First-principles data

formula & system & theory & remark & result \\
\hline
gas-phase reaction GaEt3 + NH3 → GaEt2(NH2) + C2H6 & - & PBE0-D3(BJ) & not checked against measurements; the barrier from the reactants' complex may be much higher & single-step enthalpy of the transition state relative to separated reactants at 298 K 55.6 kJ/mol; activation entropy at 298 K and 1 bar for a single step, relative to separated reactants -150 J/(mol K) \\
abstraction reaction TaF5 + SiH3 → TaF4 + SiH3F in the gas phase & - & PBE0-D3(BJ)//ωB97X-D3(BJ) & the same calculation in ωB97M-V missed its lab check on activation energies; strong spin-orbit coupling is left out & enthalpy barrier at 298 K with respect to the free reactants on the doublet potential energy surface 3.3 kJ/mol \\
gas-phase reaction Si(CH3)3(N(C(CH3)(NCH3))(CH3)) → CH3NC(CH3)NCH2 + SiH(CH3)3 & - & ωB97M-V//PBE0-D3(BJ) & this method missed its lab check on main-group barriers & activation enthalpy at 298 K (one step) 305.1 kJ/mol \\
gas-phase reaction BCl2(NiPr2) → BHCl2 + iPrN=CMe2 & - & ωB97M-V//PBE0-D3(BJ) & not checked against measurements & enthalpy of activation at 298 K (one step) 203.7 kJ/mol; Gibbs activation energy of the one-step reaction at 298 K and 1 bar 203 kJ/mol; Gibbs activation energy of the one-step reaction at 500 K and 1 bar 202 kJ/mol; Gibbs activation energy of the one-step reaction at 700 K and 1 bar 201 kJ/mol \\
the gas-phase reaction Al(CH3CH2CH2CH2)(CH3)2 → Al(C2H5)(CH3)2 + C2H4 & - & r2SCAN+rVV10//PBE0-D3(BJ) & the same calculation in ωB97M-V missed its lab check on main-group barriers & activation enthalpy at 298 K (one step) 142.0 kJ/mol \\
the gas-phase reaction InH3 + NH3 → InH2(NH2) + H2 & - & CCSD(T)//PBE0-D3(BJ) & not checked against measurements; the barrier from the reactants' complex may be much higher & single-step enthalpy of the transition state relative to separated reactants at 298 K 75.1 kJ/mol \\
gas-phase reaction Ti(NMe2)3(NEt2) → Ti(NHEt)(NMe2)3 + C2H4 & - & PBE0-D3(BJ) & not checked against measurements & enthalpy of activation at 298 K (one step) 261.5 kJ/mol; entropy of activation at 298 K and 1 bar (one step) -17 J/(mol K) \\
the gas-phase reaction TiCp(OMe)3 + HF → TiF(OMe)3 + CpH & - & ωB97M-V//PBE0-D3(BJ) & not checked against measurements; the barrier from the reactants' complex may be much higher & single-step enthalpy of the transition state relative to separated reactants at 298 K 48.6 kJ/mol; ΔG‡ (298 K, 1 bar), one step, relative to separated reactants 92 kJ/mol; ΔG‡ (500 K, 1 bar), one step, relative to separated reactants 122 kJ/mol; ΔG‡ (700 K, 1 bar), one step, relative to separated reactants 152 kJ/mol \\
gas-phase abstraction Ru(PhEt)(chd) + H → Ru(cyclo[C(CHCH3)CHCHCHCHCH])(chd) + H2 & PhEt: ethylbenzene, chd: 1,3-cyclohexadiene & r2SCAN-D4//ωB97X-D3(BJ) & the same calculation in ωB97M-V missed its lab check on activation energies & enthalpy barrier at 298 K with respect to the free reactants on the doublet potential energy surface -6.3 kJ/mol \\
gas-phase protolysis Rh(acac)(cod) + N2H4 → Rh(NH2NH)(cod) + Hacac & Hacac: acetylacetone (enol), acac: acetylacetonate, cod: 1,5-cyclooctadiene & r2SCAN-D4//ωB97X-D3(BJ) & the same calculation in ωB97M-V missed its lab check on activation energies; the saddle lies below the separated products & activation enthalpy at 298 K relative to the separated reactants on the singlet surface 52.5 kJ/mol \\
the gas-phase reaction Ge(OiPr)4 → Ge(OH)(OiPr)3 + propene & - & r2SCAN-D4//PBE0-D3(BJ) & not checked against measurements & enthalpy of activation at 298 K (one step) 222.5 kJ/mol \\
gas-phase reaction Ru(Me-amd)2(CO)2 + H2 → RuH(Me-amd)(CO)2 + HMe-amd & Me-amd: N,N'-dimethylacetamidinato & ωB97M(2)//PBE0-D3(BJ) & not checked against measurements; oxidative addition wasn't searched & single-step enthalpy of the transition state relative to separated reactants at 298 K 102.2 kJ/mol \\